DFT results

Task: estimate the r²SCAN+rVV10 result for an F atom (bonded to Al of the surface; accepting an H bond from O) of reacted F2 (split into 2 × F (on Al)) on a-Al₂O₃ with OH coverage of 7.2 nm⁻² (adsorbate coverage of 0.90 per nm²) (remark: one small patch, and a learned potential made the glass; the surface is metastable, as it has a lower form; other products may be lower).
Answer: F–Al bond length to the surface 1.69 Å, r(H···A) as hydrogen-bond acceptor from O–H 1.59 Å and vertical position with respect to the top non-H surface atom prior to adsorption 0.0 Å